First-principles data

HSE06 run on Ta8Si [I4/mmm] finished: calculated band gap Eg = 0.0 eV
PBEsol run on Ti4RuCo4Ni [P4/mmm] finished: cell parameter a = 2.996 angstrom, c-axis lattice parameter = 13.81 angstrom, density = 7.864 g/cm^3, average nearest-neighbor distance ⟨dNN⟩ = 2.501 angstrom
PET-OMat-S+D3(BJ) (machine-learned potential) run on ordered Ac2Si0.5Ge0.5I2 [P2/m], +2.4% (001) biaxial strain, out-of-plane dimension fixed finished: half-trace of the in-plane stress tensor (compression negative) = 1.418 GPa
r²SCAN run on ZrFeNi6 [P4/mmm] finished: cell volume per atom = 12 Å^3/atom
r²SCAN run on TaCo2Al5 [I4/mmm], at 1.5 gigapascals finished: density of states within about 0.2 eV of the Fermi energy = 0.158 states/eV per atom
r²SCAN run on Zr4MoN3 [P63/mmc] finished: density = 7.444 g/cm^3, average nearest-neighbor distance ⟨dNN⟩ = 2.361 angstrom, cell parameter a = 3.236 angstrom, c-axis lattice parameter = 24.74 angstrom, average distance from the Zr site to its first coordination shell = 2.300 angstrom
HISS run on TaPd3 [Pmmn] finished: calculated band gap Eg = 0.0 eV
r2SCAN+D3(BJ) run on Sr2MgBr6 [C2/m] finished: electron band mass = 0.38 m₀
LDA run on CeAu2Ga2 [I4/mmm], on the lattice of CeAu2Si2 finished: spin polarization near the Fermi level = 53.55 %
r²SCAN run on In4SnC2Se [P-6m2] finished: ΔEf = 0.5 eV per atom
HSE12s run on L12 AgCu3 finished: modulus of rigidity (Hill average) = 39.02 GPa, E_Hill = 104.0 GPa, second-order elastic constant C11 = 130.7 GPa, second-order elastic constant C12 = 90.06 GPa, second-order elastic constant C44 = 60.26 GPa, Poisson's ratio (Voigt–Reuss–Hill average) = 0.333
rev-vdW-DF2 run on Hf2ZrVSe8 [C2/m] finished: density = 6.409 g/cm^3, average nearest-neighbor distance ⟨dNN⟩ = 2.605 angstrom, cell parameter a = 12.68 angstrom, lattice constant b = 7.309 angstrom, c-axis lattice parameter = 7.606 angstrom, lattice parameter β (conventional cell) = 123.7 degrees
rev-vdW-DF2 run on Ca2Al2S5 [P-3m1] finished: B0 = 43 GPa
N12 run on La2Y3PdPt [P-1], (001) plane strained biaxially by +1.5% finished: density of states within about 0.4 eV of the Fermi energy = 1.372 states/eV per atom
PBEsol run on Ge2Bi2Se5, sheet finished: electron band mass = 0.11 m₀
r2SCAN+SOC run on NbV3Mo2Si2 [Pmm2], under uniaxial strain of +1.5% in the [010] direction finished: density of states within about 0.2 eV of the Fermi energy = 0.607 states/eV per atom
DD-RSH-CAM run on TiP2O6F2 [P-3m1] finished: calculated min. direct gap = 6.306 eV
r²SCAN run on MnAu9Cu2 [P4/mmm], at 15 gigapascals finished: cell volume per atom = 15 Å^3/atom
HSE06 run on Ca3V2O6 [R-3c] finished: magnetization M = 0.4 μB/atom
r²SCAN run on MgPd5In2 [I4/mmm] finished: ΔEf = -0.6 eV per atom
PBEsol+DMFT run on MnAg2 [Pnma] finished: highest long-lived on-site d-electron moment in the paramagnetic (PM) phase = 3.791 μ_B, largest instantaneous d-shell moment m_inst = 3.871 μ_B
r2SCAN+D3(BJ) run on Nb2Re2S7Te [Pm], +1% uniaxial strain along [010] finished: cell volume per atom = 19 Å^3/atom
HSE06 run on HfZr3Si8 [Cm], Imm2 order finished: calculated band gap Eg = 0.0 eV
MACE-MPA-0 (machine-learned potential) run on Nb4WCr3N4 [Amm2] finished: cell volume per atom = 12 Å^3/atom
GAM run on Cr5Al2CN2 [R-3m], moments aligned ferromagnetically finished: magnetization M = 0.7 μB/atom
r²SCAN run on antifluorite Li2Te finished: Poisson's ratio (Voigt–Reuss–Hill average) = 0.205, polycrystalline longitudinal sound velocity = 3.959 km/s, vt (polycrystal) = 2.413 km/s, elastic Debye temperature θD = 277.9 K
LDA run on AgSn5Sb4 [I4/mmm] (remark: doubtful: it includes the strain energy of another functional's geometry) finished: ΔEf = 0.0 eV per atom
LDA (VWN) run on WZn12 [Im-3] finished: density of states within about 0.4 eV of the Fermi energy = 0.302 states/eV per atom
HSE06+D3(BJ) run on C20H14F4O4 [P-1] finished: calculated band gap Eg = 3.6 eV
PBEsol run on In2Ga2BAs5 [Cm], under uniaxial strain of -2% in the [100] direction (remark: doubtful: the gap is so narrow that the bands may be crossed or inverted) finished: calculated min. direct gap = 0.215 eV
PBEsol run on Sc6NiPt3Cu6 [P-6], at 6 gigapascals finished: density of states within about 0.4 eV of the Fermi energy = 0.681 states/eV per atom
PBEsol run on Hf2CoIn [P4/mmm] finished: softest optical mode frequency at q = 0 (negative if unstable) = 59.39 cm⁻¹